Calculated properties

Q: What does WC give for a substitutional Ga impurity at the Al site in Ti<sub>2</sub>RuAl in P4/mmm (doped with 25% gallium) (remark: doubtful: the average over energy may be far from the value at the Fermi level itself, and can even change the other way)?
A: The density of electronic states g(E) within roughly 0.4 eV on either side of the Fermi level is 0.819 states/eV per atom.

Task: estimate the rev-vdW-DF2 result for a neutral Mo antisite on the Nb site in NbMoSSe<sub>3</sub> in P3m1 (24-atom simulation cell) (remark: doubtful).
Answer: density of electronic states g(E) within roughly 0.4 eV on either side of the Fermi level 0.325 states/eV per atom

Task: estimate the DFT-r2SCAN result for a substitutional O impurity at the C site (site 1 of 4) in HfTa<sub>4</sub>NbC<sub>6</sub> in P2/m (substitution level 1/12).
Answer: density of electronic states g(E) within roughly 0.4 eV on either side of the Fermi level 0.273 states/eV per atom

Task: estimate the DFT-PBE result for Al substituting for Ni (10-fold site) in PtNi3Ge2Si2 in Amm2 (1 in 12).
Answer: density of electronic states g(E) within roughly 0.4 eV on either side of the Fermi level 0.357 states/eV per atom

Q: What does DFT-PBEsol give for Zr substituting for Hf in HfMoN2 in P-6m2 (25% Zr) (remark: doubtful: differences from other cells or methods may come from unequal k-meshes, smearings or other settings)?
A: The density of electronic states g(E) within roughly 0.4 eV on either side of the Fermi level is 0.540 states/eV per atom.

Task: estimate the WC result for a substitutional Cd impurity at the Zn site in Th<sub>2</sub>Zn in I4/mcm (doped with 25% cadmium).
Answer: density of electronic states g(E) within roughly 0.4 eV on either side of the Fermi level 1.172 states/eV per atom

Q: What does DFT (LDA) give for TiVO<sub>4</sub> in Cmmm (remark: doubtful: the average over energy may be far from the value at the Fermi level itself, and can even change the other way)?
A: The density of electronic states g(E) within roughly 0.4 eV on either side of the Fermi level is 0.448 states/eV per atom and the spin polarization near E<sub>F</sub> is 79.19 %.

Task: estimate the DFT-PBE result for A15 Mo3Si in Pm-3n.
Answer: density of electronic states g(E) within roughly 0.4 eV on either side of the Fermi level 0.499 states/eV per atom

Q: What does DFT (LDA) give for a substitutional In impurity at the Sn site (site 2 of 2) in SnGeSi<sub>3</sub> in R3m (substitution level 1/6)?
A: The density of electronic states g(E) within roughly 0.4 eV on either side of the Fermi level is 0.088 states/eV per atom.

Q: What does DFT-PBE give for a neutral vacant Sn site in Sn<sub>3</sub>In in Pm-3m (32-atom simulation cell) (remark: doubtful)?
A: The density of electronic states g(E) within roughly 0.4 eV on either side of the Fermi level is 0.539 states/eV per atom.

Task: estimate the PBE+U result for Li<sub>2</sub>Fe<sub>2</sub>CS in P4mm (remark: doubtful).
Answer: density of electronic states g(E) within roughly 0.4 eV on either side of the Fermi level 0.299 states/eV per atom

Task: estimate the WC result for neutral interstitial H in W<sub>2</sub>MoSi<sub>6</sub> in Fmmm (27-atom simulation cell).
Answer: density of electronic states g(E) within roughly 0.4 eV on either side of the Fermi level 0.152 states/eV per atom